DFT results

HfZr4TiN6 (Pm), O_N center (next to 2 Ti and 4 Zr), 1 out of 12 by GGA-PBEsol -> electronic density of states near the Fermi level (within about 0.4 eV) 0.348 states/eV per atom
AuAl (Pnma), Tl_Al center, x_Tl = 25% by HSE -> electronic density of states near the Fermi level (within about 0.4 eV) 0.217 states/eV per atom